First-principles data

Calculations on adsorbed SiBr<sub>4</sub> on a bare monoclinic HfO<sub>2</sub> (-111) surface (coverage 0.76 per nm², reacted: split into SiBr3 (on Hf and O) and Br (on Hf), 1 Br-Si bond opened) with rev-vdW-DF2//r2SCAN+rVV10 (remark: not checked against measurements; other products may be lower) yield an adsorption energy with surface reaction, referenced to the gas-phase molecule (exothermic negative) of -2.67 eV.